Computed values

MACE-MPA-0+D3(BJ) (machine-learned potential) gives orthorhombic AlGaS2Se (Cmc2_1) a shear modulus (Hill average) of 18.19 GPa, a Young's modulus (Hill average) of 46.68 GPa, a highest zone-centre vibration of the computed cell of 459.5 cm⁻¹ and a Poisson's ratio (Hill average) of 0.283. PBEsol gives the (110) surface of ZrRuFeSn (F-43m) (4.4 Å film) a net moment of 0.34 μB/atom. optB88-vdW predicts that V_Hf (q = 0) in tetragonal HfSb2 (P4/nmm) (supercell of 24 atoms) has a density of states within about 0.4 eV of the Fermi level of 0.458 states/eV per atom. PBEsol gives Ca substituting for Sc in ScInGe2O7 (C2) (1 in 4) a net spin moment of the cell of 1 μB and a largest spin moment on one atom of 0.147 μB. HSE06 predicts that the tetragonal Ag3AuY2(110) surface (P4mm) (t_film = 7.8 Å) has a density of states within about 0.2 eV of the Fermi level of 0.563 states/eV per atom. WC predicts that Ag_Si (site 1 of 3) in open-framework Si (Si24) (2.78% Ag substitution) (remark: doubtful: the moment doesn't fit the electron count, so bands are partly filled on this k-mesh) has a net spin moment of the cell of 0.698 μB and a largest spin moment on one atom of 0.056 μB. r2SCAN predicts that the trigonal INaNiO6(11-20) surface (P312) (t_film = 7.4 Å) has a surface energy of 1.20 J/m2. MACE-MPA-0 (machine-learned potential) predicts that tetragonal CoNi4Pt4 (I4/mmm) has a volume of 13.3 Å³/atom.